Calculated properties

With r²SCAN, we obtain for Ca2FeTiO6 (P-1) a density of 4.25 g/cc, a formation energy with respect to competing phases of 32 meV atom⁻¹ and a cohesive energy of 5.88 eV per atom.